BEEF-vdW gives Ga<sub>2</sub>O<sub>6</sub>PtSr [R-3, No. 148] a formation enthalpy of -1.76 eV atom⁻¹.
rev-vdW-DF2 gives As<sub>2</sub>NbTe<sub>3</sub> [P-3m1, No. 164] a formation enthalpy of 0.14 eV atom⁻¹.
PBEsol gives BaSn [P4/mmm, No. 123] a formation enthalpy of -0.62 eV atom⁻¹.
LDA predicts that Au<sub>2</sub>Ni<sub>5</sub>Rh<sub>4</sub> [P-1, No. 2] (remark: doubtful: it includes the strain energy of another functional's geometry) has a formation enthalpy of 0.14 eV atom⁻¹.
PBEsol+D3(BJ) gives Au<sub>2</sub>C<sub>2</sub>N<sub>2</sub>SSe [Pm, No. 6] (remark: doubtful: it includes the strain energy of another functional's geometry) a formation enthalpy of 0.55 eV atom⁻¹.
RPA@PBEsol gives CoGeMo<sub>2</sub> [F-43m, No. 216] (remark: doubtful: it includes the strain energy of another functional's geometry) a formation enthalpy of 0.13 eV atom⁻¹.
SevenNet-0 (machine-learned potential) gives Ge<sub>3</sub>PbSiSn [Cm, No. 8] (Cm order with 57% unlike pairs) a formation enthalpy of 0.15 eV atom⁻¹.
HSE06 gives AuPd<sub>2</sub>Sn [P4/mmm, No. 123] (remark: doubtful: it relaxed to a cell whose proportions differ from the given one's by over 8%) a formation enthalpy of -0.49 eV atom⁻¹.